Computed values

Within r²SCAN+rVV10, triclinic C17H20N2O (#1) is found to have a mean electron effective mass of 6.30 m_e.
rhombohedral BaSrPtZn (#160) was studied in r²SCAN+rVV10, where its mean Bader basin volume (Ba) equals 40.0 Å³, its mean Bader basin volume (Sr) equals 40.5 Å³, its mean Bader basin volume (Pt) equals 36.0 Å³ and its mean Bader basin volume (Zn) equals 21.7 Å³.
triclinic C24H26N8 (#2) was studied in r²SCAN+rVV10, where its nearest neighbours (C–H) equals 1.08 Å and its nearest neighbours (C–N) equals 1.32 Å.
Within r2SCAN, tetragonal Ti2Sb (#139) is found to have a formation energy of -0.55 eV/atom.
YSc2AuC (P4/mmm) was studied in r2SCAN, where its states at the Fermi level equals 0.57 per eV per atom.
Within r2SCAN, monoclinic Sc2Ni2Zn3 (#12) is found to have an absorption of a small sphere in water (400 to 700 nm) of 18 μm²/μm³ and an absorption of a small sphere in water (700 to 1350 nm) of 5.5 μm²/μm³.
Within r2SCAN, hexagonal CaMg3Ni2 (#191) is found to have a mean Bader basin volume (Ca) of 15.5 Å³, a mean Bader basin volume (Mg) of 9.0 Å³ and a mean Bader basin volume (Ni) of 36.7 Å³.
Within r2SCAN, monoclinic KHg(BC3N3)(CN) (#14) is found to have a volume of 19.2 Å³/atom.
Within r2SCAN, LaAg2Sn2 (P4/nmm) is found to have a nearest neighbours (Ag–Sn) of 2.65 Å and a nearest neighbours (La–Sn) of 3.48 Å.
Within r2SCAN, rhombohedral Ba4PoO6 (#167) is found to have a field gradient Vzz (Po) of -6.55 ×10²¹ V/m², a field gradient's asymmetry (Po) of 0.00, a field gradient Vzz (O) of 4.86 ×10²¹ V/m², a field gradient's asymmetry (O) of 0.37, a quadrupole coupling size (O) of 3.01 MHz and a highest NQR line (O) of 0.881 MHz.
BaZn2GeSi (I4mm) was studied in r2SCAN, where its interband ε2 (0.5 eV) equals 14, its interband ε2 (0.75 eV) equals 12, its interband ε2 (1 eV) equals 11, its interband ε2 (1.25 eV) equals 15, its interband ε2 (1.5 eV) equals 21 and its interband ε2 (2 eV) equals 22.
tetragonal VPdPt2 (#139) was studied in r2SCAN, where its electrons per atom (filled shells, V 3d) equals 3.7, its band centre from the Fermi level (filled shells, V 3d) equals -2.06 eV, its electrons per atom (filled shells, Pd 4d) equals 9.2, its band centre from the Fermi level (filled shells, Pd 4d) equals -3.23 eV, its electrons per atom (filled shells, Pt 5d) equals 8.9 and its band centre from the Fermi level (filled shells, Pt 5d) equals -3.65 eV.
Li2CuO2 (Immm) was studied in r²SCAN+U, where its energy above hull equals 0.0 meV/atom and its density equals 3.74 g/cm³. As measured, it has a density of 3.68 g/cm³ (single crystal, X-ray diffraction).
Recoil-free γ-ray resonance absorption by iridium-193 in rhombohedral La2MnIr3 (#166) was studied in r2SCAN, where its isomer shift against Ir metal (Ir) equals 1.09 mm/s.
InGaHfCl6 (P312) was studied in r²SCAN+rVV10, where its quadrupole coupling size (Ga) equals 4.29 MHz, its highest NQR line (Ga) equals 2.14 MHz, its field gradient Vzz (Hf) equals 0.63 ×10²¹ V/m², its field gradient's asymmetry (Hf) equals 0.00, its quadrupole coupling size (Hf) equals 51.7 MHz and its highest NQR line (Hf) equals 11.1 MHz.
tetragonal Mg2TiPt3 (#123) was studied in r2SCAN, where its states at the Fermi level equals 0.38 per eV per atom.